ωB97M-V//ωB97X-D3(BJ) run on gas-phase reaction CFBrI⁻ → CBrI⁻ + F (remark: not checked against measurements) finished: D(0 K) = 4.67 eV
ωB97M-V//ωB97X-D3(BJ) run on gas-phase dissociation In(MeCp)Me2⁻ (rearranged) → InMe2⁻ + MeCp (remark: not checked against measurements) finished: D(0 K) = 1.79 eV
ωB97M-V//ωB97X-D3(BJ) run on dissociation of gas-phase WCl5(C2H4)⁺ into WCl4(C2H4)⁺ and Cl (remark: not checked against measurements; far from the other functionals) finished: D(0 K) = 1.96 eV
ωB97M-V//ωB97X-D3(BJ) run on gas-phase dissociation WO2H(OiPr)⁻ → W(O)H(OiPr)⁻ + O (remark: not checked against measurements) finished: D(0 K) = 7.46 eV